Calculated properties

triclinic MnAs2F12 (space group P-1), two-dimensional structure, thickness 1 layer by HSEsol → ionization energy 10.13 eV